Simulation summary

At the r2SCAN+rVV10 level, a surface Rh atom (bonded to H and 9 Rh, and to B of the adsorbate; 0.1 Å above the adsorbate-free surface's top heavy atom; one of 3 alike) beside intact adsorbed BH3 on bare Rh(111) slab (adsorption density 1.01 nm⁻²) shows a bond length d(Rh-H) of 1.78 Å, a shortest Rh-Rh bond distance of 2.65 Å, a maximum bond distance r_max(Rh–Rh) of 2.77 Å and a r(Rh_surf–B_ads) of 2.09 Å.